DFT results

Crystal	Case	Functional	Remark	ΔEB(O 1s, initial state) with respect to the pristine-film O average [eV]	O 1s binding energy shift without final-state effects, relative to the same atom in the absence of the defect [eV]
a-InGaZnO4 obtained at a quenching rate of 3 K ps⁻¹	O atom (bonded to 4 Zn; 3.95 Å from the defect) at an O vacancy (charge +2; the missing O was bonded to 2 In, 1 Ga and 1 Zn; nearest metals In at 2.0 Å, Zn at 2.1 Å, Ga at 2.3 Å, In at 2.8 Å and In at 2.8 Å)	DFT-r2SCAN	not checked against measurements; a learned potential made the glass; includes a lasting rearrangement of the glass; without the cell's charged background, about 0.2 eV higher per unit of positive charge; with the core hole its sign may differ	-0.47	-0.11